First-principles data

Au₂AlF₅ (Immm)
functional: PET-MAD-S 1.6 (machine-learned potential)
remark: without LO-TO splitting
top zone-centre optical mode: 629 cm-1

Cs₃Cu₂I (P4/mmm)
functional: PBEsol
remark: without LO-TO splitting
top zone-centre optical mode: 134 cm-1

C₁₄H₁₄N₄O₄ (P1̄)
functional: PET-MAD-S 1.6+D3(BJ) (machine-learned potential)
remark: without LO-TO splitting
top zone-centre optical mode: 3213 cm-1

MgCdHg2Te4 (P3m1)
functional: MACE-MPA-0 (machine-learned potential)
remark: without LO-TO splitting
top zone-centre optical mode: 241 cm-1

Se₂F (C2/m)
functional: LDA
remark: without LO-TO splitting
top zone-centre optical mode: 311 cm-1

MoPd₄ (I4/m)
functional: MACE-MPA-0 (machine-learned potential)
remark: without LO-TO splitting
top zone-centre optical mode: 184 cm-1

Ca₂V₂Ni₁₁Pd (I4/mmm)
functional: SevenNet-0 (machine-learned potential)
remark: without LO-TO splitting
top zone-centre optical mode: 294 cm-1

SbB4N5 (I-4)
functional: GFN1-xTB (tight binding)
remark: without LO-TO splitting
top zone-centre optical mode: 927 cm-1

AgInSTe (R3m)
functional: PBEsol
remark: without LO-TO splitting
top zone-centre optical mode: 221 cm-1

ThBi (R-3m)
functional: SOGGA11
remark: without LO-TO splitting
top zone-centre optical mode: 127 cm-1

neptunium nitride (P6₃mc)
functional: r2SCAN
remark: doubtful; without LO-TO splitting
top zone-centre optical mode: 411 cm-1

BiSbSeTe₂ (R3m)
functional: PET-OMat-S+D3(BJ) (machine-learned potential)
remark: without LO-TO splitting
top zone-centre optical mode: 177 cm-1